Calculated properties

[hybrid DFT (HSE06)] O vacancy with added H near the amorphous SiO2/amorphous InGaZnO4 interface, 6.3 Å into the a-InGaZnO4 from interface 2 (remark: one site in one model; an unsure charge correction; a lower structure may be missing; the passivant doesn't stay bonded at the defect; not checked against measurements): passivation reaction energy referenced to H2 molecules, with the Fermi level at mid-gap of amorphous InGaZnO4 (negative = exothermic) = -1.87 eV
[hybrid DFT (HSE06)] V_O with 2 added H near the a-HfO2/a-InGa3Zn2O8 interface, 5.8 Å into the a-HfO2 from interface 1 (remark: one site in one model; a lower structure may be missing; the passivant doesn't stay bonded at the defect; not checked against measurements): passivation reaction energy referenced to H2 molecules, with the Fermi level at mid-gap of amorphous InGa3Zn2O8 (negative = exothermic) = -3.69 eV
[DFT (r2SCAN)] Al replacing In, plus added H, near the interface of an amorphous HfO2 layer on amorphous In2O3, 6.7 Å into the a-In2O3 from interface 1 (remark: one site in one model; not checked against measurements): passivation reaction energy referenced to H2 molecules, with the Fermi level at mid-gap of amorphous In2O3 (negative = exothermic) = -1.87 eV
[DFT (r2SCAN)] an O vacancy with added H near the interface of amorphous Al2O3 on amorphous InGaZn4O7, 0.2 Å into the amorphous InGaZn4O7 from interface 2 (remark: one site in one model; a lower structure may be missing; the passivant doesn't stay bonded at the defect; includes a wider rearrangement of the stack; not checked against measurements): passivation reaction energy referenced to H2 molecules, with the Fermi level at mid-gap of amorphous InGaZn4O7 (negative = exothermic) = -1.70 eV
[hybrid DFT (HSE06)] V_O with 2 added H near the a-Al2O3/a-SiO2 interface, 0.6 Å into the a-Al2O3 from interface 1 (remark: one site in one model; includes a wider rearrangement of the stack; not checked against measurements): passivation reaction energy referenced to H2 molecules, with the Fermi level at mid-gap of amorphous Al2O3 (negative = exothermic) = -1.15 eV
[hybrid DFT (HSE06)] V_Ga–H complex near the a-Al2O3/a-InGaZnO4 interface, 2.2 Å into the a-InGaZnO4 from interface 1 (remark: one site in one model; includes a wider rearrangement of the stack; the passivant doesn't stay bonded at the defect; its depth differs with its charge; not checked against measurements): passivation reaction energy referenced to H2 molecules, with the Fermi level at mid-gap of amorphous InGaZnO4 (negative = exothermic) = -2.35 eV
[DFT (r2SCAN)] O vacancy with added H near the amorphous HfO2/amorphous InGaZn4O7 interface, 1.8 Å into the a-HfO2 from interface 1 (remark: one site in one model; the defect moves or rebonds away from this site; a lower structure may be missing; the passivant doesn't stay bonded at the defect; not checked against measurements): passivation reaction energy referenced to H2 molecules, with the Fermi level at mid-gap of amorphous InGaZn4O7 (negative = exothermic) = -1.48 eV
[HISS] W replacing Ga, plus added H, near the interface of an amorphous HfO2 layer on amorphous InGaZnO4, 2.8 Å into the a-InGaZnO4 from interface 1 (remark: one site in one model; includes a wider rearrangement of the stack; an unsure charge correction; not checked against measurements): passivation reaction energy referenced to H2 molecules, with the Fermi level at mid-gap of amorphous InGaZnO4 (negative = exothermic) = -2.94 eV
[DFT (r2SCAN)] Si(001)/SiO2 interface, model 3, Si dangling bond (backed by three Si, a centre of the Pb family) with added H near the interface, located in Si, interface 1 at a distance of 0.9 Å (remark: one site in one model; a lower structure may be missing; the same calculation in HSE06 missed its lab check): passivation reaction energy referenced to molecular H2 (E_F at Si mid-gap, negative = exothermic) = -1.11 eV
[DFT (r2SCAN)] an O vacancy with added 2 H near the interface of HfO2 on Si(001), 0.3 Å into the amorphous HfO2 from interface 1, the upper (001) face of Si against HfO2 (remark: one site in one model; the defect moves or rebonds away from this site; a nearby site is lower; not checked against measurements): passivation reaction energy referenced to molecular H2 (E_F at Si mid-gap, negative = exothermic) = -0.56 eV
[hybrid DFT (HSE06)] N substituting for O, with extra H, close to the interface of amorphous Al2O3 with bixbyite-type In2O3(001), 2.5 Å from interface 1, on the bixbyite In2O3 side (remark: one site in one model; the passivant doesn't stay bonded at the defect; its depth differs with its charge; not checked against measurements): reaction energy ΔE for passivation with a reservoir of H2 molecules and the Fermi level in the middle of the bixbyite In2O3 band gap (exothermic if ΔE < 0) = -1.20 eV
[HISS] an O vacancy with added 2 H near the interface of amorphous Al2O3 on amorphous InGa3Zn2O8, 0.8 Å into the amorphous InGa3Zn2O8 from interface 2 (remark: one site in one model; a lower structure may be missing; the passivant doesn't stay bonded at the defect; not checked against measurements): passivation reaction energy referenced to H2 molecules, with the Fermi level at mid-gap of amorphous InGa3Zn2O8 (negative = exothermic) = -3.80 eV